Compound & Space group & System & Method & Remark & Result \\
\hline
CoO$_{6}$Pt$_{2}$ & - & (10$\bar{1}$0)-oriented slab, ca. 13 Å thick, in the ordered crystal's own setting, outermost O sites occupied by S & DFT-r2SCAN & - & work function 5.8 eV \\
Mo$_{2}$C (dimolybdenum carbide) & P$\bar{3}$1m, No. 162 & O substituting for C (site 2 of 2), 1 out of 9 & HSEsol & - & density of states within about 0.4 eV of the Fermi level 0.482 states/eV per atom \\
Ba4TeI4 & C2/m & (010) surface, 9.7 Å film & DFT-HSE06 & doubtful: it includes the strain energy of another functional's geometry & surface energy 0.3 J/m² \\
(010) AlGaSSe$_{2}$ surface & Cc, No. 9 & 17.2 Å slab & HSE12s+SOC & - & calculated band gap 3.0 eV \\
SrLaF5 & C2/c & - & DFT-PBEsol & - & volume 15 Å³ per atom \\
Sc2Ir3Rh3B4 & P2/m & Pd substituting for Rh (site 1 of 3), 1 in 6 & SOGGA11 & - & substitution energy 0.5 eV \\
Sr2MnS2F2 & P-4m2 & neutral Mn-on-Sr antisite, 28-atom cell & PBEsol+DMFT & - & largest lasting moment of a d shell in the paramagnet 4.924 μB; largest instantaneous moment of a d shell 4.932 μB \\
(11$\bar{2}$0) AlAs$_{4}$Ga$_{4}$Sb surface & R3m, No. 160 & 8.1 Å slab & DFT (LDA) & doubtful: it includes the strain energy of another functional's geometry & surface energy 0.7 J/m² \\
Nb$_{3}$Ti & Fm$\bar{3}$m, No. 225 & neutral Ti-on-Nb antisite (next to 8 Nb), 32-atom supercell & v2-sregTM & - & density of states within about 0.4 eV of the Fermi level 1.659 states/eV per atom \\
BaMgF$_{4}$ (barium magnesium fluoride) & Cmc2$_{1}$, No. 36 & (010) facet, 14.6 Å slab & DFT-PBEsol & - & electron affinity 1.4 eV \\
Mo$_{3}$Te$_{8}$Ti & Pmm2, No. 25 & neutral Mo-on-Te antisite (site 4 of 4), 24-atom supercell & r2SCAN+rVV10 & - & density of states within about 0.4 eV of the Fermi level 0.519 states/eV per atom \\
La3CuO6 & - & (110) film, about 10 Å thick (on the ordered crystal's own axes), with S for the outermost O & OFR2 & - & calculated band gap 0.5 eV \\
gamma-InSe & R3m & sheet, 2 layers & PBEsol+D3 & - & ionization energy 5.6 eV \\
Al$_{4}$MoNi$_{2}$Ti & Pmm2, No. 25 & Mn substituting for Mo, 1 out of 4 & DFT-PBEsol & - & density of states within about 0.4 eV of the Fermi level 0.693 states/eV per atom; spin polarisation near the Fermi level -4.27 %; net spin moment of the cell 1.086 μB; largest spin moment on one atom 1.984 μB \\
(11$\bar{2}$0) SiSn surface & P6$_{3}$mc, No. 186 & slab thickness 4.2 Å, H-passivated & DFT (LDA) & - & electron affinity 2.8 eV \\
AgCa$_{2}$Pd$_{3}$Sb$_{4}$ & P$\bar{4}$m2, No. 115 & neutral vacancy on the Ca sublattice, 30-site supercell, all Δμ = 0 relative to the elemental phases & r2SCAN+SOC & doubtful: it includes the strain energy of another functional's geometry & formation energy 3.4 eV \\